Computed values

Formula  Space group  Case  measured  Method  Remark  Formation enthalpy [eV atom⁻¹]
ordered Sn0.5Ge0.5Se0.5Te0.5  Amm2, no. 38  -  -  DFT (PBE)  doubtful: it includes the strain energy of another functional's geometry  -0.24
PtCo2Ti3GeSi2  Amm2, no. 38  -  -  DFT (r2SCAN)  doubtful: it includes the strain energy of another functional's geometry  -0.76
ordered GaP0.25Sb0.75  Cm, no. 8  -  -  DFT (PBE)  doubtful: it includes the strain energy of another functional's geometry  -0.17
PtSn2S3Se3  Cm, no. 8  two-dimensional crystal, 1-layer slab  -  DFT (PBE)  doubtful: it includes the strain energy of another functional's geometry  -0.34
Al6As5P  P31m, no. 157  -  -  SevenNet-l3i5 (machine-learned potential)  -  -0.52
ReMo2  Fmmm, no. 69  -  -  DFT (PBE)  -  0.07
Al2GaPAs2  P3m1, no. 156  -  -  PBE+D3(BJ)  doubtful: it includes the strain energy of another functional's geometry  -0.42
pyrochlore calcium pyrotantalate  -  -  -  DFT (PBEsol)  -  -3.13
CdAs2O6 (cadmium metaarsenate)  P-31m, no. 162  -  -  DFT (PBE)  doubtful: it includes the strain energy of another functional's geometry  -1.05
ZnSnSe2  R3m, no. 160  -  -  PBE+D3(BJ)  -  -0.40
In2Pd3Ag3Au2  Pm, no. 6  -  -  DFT (PBEsol)  -  -0.09
ordered In0.5Ga0.5Se0.5Te0.5  Cm, no. 8  two-dimensional crystal, 1-layer slab  -  PET-MAD-S 1.6+D3(BJ) (machine-learned potential)  -  -0.47
Mo3SiC4  P-43m  -  -  PET-OMat-S (machine-learned potential)  -  0.42
Mg3TeSe2  Cmc21  -  -  r2SCAN+D3(BJ)  -  -1.32
SrHfO3 (strontium hafnate)  Pnma, no. 62  -  formation enthalpy = -426.26 kcal/mol (298 K)  DFT (PBEsol)  -  -3.51
ordered KAgSi0.5Ge0.5O3  C2, no. 5  -  -  DFT (PBEsol)  -  -1.56
Rb2ClI  P4/mmm  -  -  revPBE+D3(BJ)  -  -2.15
NiPt2Pd3SiGe2  Pm, no. 6  -  -  DFT (PBEsol)  -  -0.57
NiPdSi2  Pmc2_1, no. 26  -  -  DFT (PBE)  -  -0.51
SnZrSrBaO6  I-4, no. 82  -  -  MACE-MPA-0 (machine-learned potential)  -  -2.88
Al2B3N2P3  Cm, no. 8  -  -  MACE-MPA-0 (machine-learned potential)  -  -0.37
CsSnI3 (cesium tin iodide)  Pnma, no. 62  -  -  DFT (r2SCAN)  doubtful: it includes the strain energy of another functional's geometry  -1.21
ordered YCI0.5Br0.5  -  two-dimensional crystal  -  PET-OMAD-S (machine-learned potential)  -  -1.09
Cu8Ag4RhNiCo2  P4mm, no. 99  -  -  PET-OMat-S (machine-learned potential)  -  0.21
pyrite-type platinum diphosphide  -  -  -  RPBE  doubtful: it includes the strain energy of another functional's geometry  -0.64
AlGaInN3  P3m1, no. 156  -  -  PBE+D3  doubtful: it includes the strain energy of another functional's geometry  -0.59
MgCaSiCO6  R3, no. 146  -  -  MACE-MPA-0 (machine-learned potential)  -  -2.51
rocksalt cerium monotelluride  -  -  formation enthalpy = -336 kJ/mol (calorimetry)  DFT (PBEsol)  -  -1.31
W4Se5Te3  P3m1  -  -  MACE-MPA-0+D3(BJ) (machine-learned potential)  -  -0.38
HfGeSi2O8  C222, no. 21  -  -  DFT (PBEsol)  -  -2.60
MgY2C2  P-6m2  -  -  PET-OMat-S (machine-learned potential)  -  0.16
Al5CuAg4  P-6m2, no. 187  -  -  PBE+D3(BJ)  doubtful: it includes the strain energy of another functional's geometry  -0.05